| Compound | Space group | System | Functional | Remark | Result |
|---|---|---|---|---|---|
| GaN | - | B_Ga-Li_Ga pair, M_tot = 0 μ_B at q = 0, M_tot = 1 μ_B at q = -1 | r2SCAN | the same atoms are lower as another defect; the spin is unsure; one charge would lose its carrier to a band | mass-weighted displacement ΔQ between the charge states (0/-1) 4.62 amu^½ Å; largest displacement of an atom between the charge states (0/-1) 0.62 Å |
| monoclinic P21/c Hf0.5Zr0.5O2 co-doped with Sc (9.38%) and P (9.38%) on the cation sublattice | - | unstressed, disorder represented by a single Hf13Zr13Sc3P3O64 quasirandom cell | r2SCAN | - | mean static permittivity (at fixed strain) 18.6; lowest principal static permittivity (at fixed strain) 15.3; middle principal static permittivity (at fixed strain) 17.0; highest principal static permittivity (at fixed strain) 23.3 |
| Mo | Im-3m, No. 229 | ordered alloy with rhenium at a site fraction x = 1/16 on the molybdenum sublattice, charge-neutral Mo15Re cell with Pm-3m symmetry, uniaxial tensile loading along [100], all other stress components relaxed to zero | r2SCAN | not checked against measurements; earlier instabilities weren't tested | ideal tensile strength (first peak of the true stress) 30.6 GPa; engineering tensile strain at the peak stress 12.5 %; change in the ideal tensile strength from the pure host's -3.0 % |
| isolated AlN(100) slab of 8 cation planes built from the B1 (Fm-3m) phase | - | 2×2 slab model with a 32 Å² cross section, 2 H2O added to each of its two faces | r²SCAN on r²SCAN+rVV10 geometries | not checked against measurements | energy of the crystal that it was cut from relative to the bulk wurtzite (P63mc) phase 331.0 meV per cation |
| alpha-quartz SiO2 | P3_221, No. 154 | Pb_Si defect, charge -1, spin 1/2, about C1 symmetry, nucleus: Si with 4 O at 1.57 to 1.63 Å, 3.39 Å from the atom with the most spin | DD-PBE0 on HSE06 geometries | the isotropic part lacks core polarization | isotropic ²⁹Si hyperfine coupling a -12.3 MHz; axial ²⁹Si hyperfine coupling b (A∥ = a + 2b) -1.26 MHz |
| monoclinic Ga2O3 | - | Ca_Ga-In_Ga pair, charge +1, spin 1, on the Ga site with 6 O at a mean 2.00 Å and the Ga site with 6 O at a mean 2.00 Å, about C1 symmetry, nucleus: O with 2 Ga at 1.91 to 2.08 Å and 1 Ca at 2.32 Å, with the most spin | PBEsol on HSE06 geometries | - | isotropic ¹⁷O hyperfine coupling a -12.2 MHz; axial ¹⁷O hyperfine coupling b (A∥ = a + 2b) -39.1 MHz; quadrupole coupling eQVzz/h of ¹⁷O -7.26 MHz; net spin on the atom (in its Voronoi cell) 0.538 electrons |
| a-GaZnO (Ga:Zn = 1:1) | - | O atom (of a hydroxyl; neighbours Ga at 1.87 Å (which has 4 O), Ga at 2.06 Å (5 O); H at 0.972 Å; 0.97 Å from the defect) at interstitial H (charge +1; as a hydroxyl; nearest metals Ga at 2.4 Å, Ga at 2.4 Å, Ga at 2.9 Å, Ga at 3.1 Å and Ga at 3.7 Å), 1 eV broadening, energies calibrated against the measured ZnO peak | r²SCAN with half a core hole | not checked against measurements; a learned potential made the glass | peak cross-section of the O K-edge absorption (1st of 2 peaks) 1.48 Mb; peak cross-section of the O K-edge absorption (2nd of 2 peaks) 0.45 Mb |
| CdS | P6_3mc, No. 186 | wurtzite, (0001)[2-1-10] shear, all other stress components relaxed | r2SCAN | - | distance between the Cd-S neighbours that the load stretches most (at 17.5% shear strain) 2.565 Å; distance between the Cd-S neighbours that the load stretches most (at 21% shear strain) 2.571 Å; distance between the Cd-S neighbours that the load stretches most (at 24.5% shear strain) 2.578 Å; distance between the Cd-S neighbours that the load stretches most (at 28% shear strain) 2.585 Å; distance between the Cd-S neighbours that the load stretches most (at 29.8% shear strain) 2.588 Å; distance between the Cd-S neighbours that the load stretches most (at 31.5% shear strain) 2.592 Å |